[GGA-PBE] TaWC2 (P4/mmm): volume = 11 Å³/atom
[r²SCAN] Ba3VO5 (I4/mcm): volume = 17 Å³/atom
[PET-OMat-S (machine-learned potential)] FeCo2 (P-3m1): volume = 11 Å³/atom
[optB88-vdW] SiGe (P63/mmc): volume = 19 Å³/atom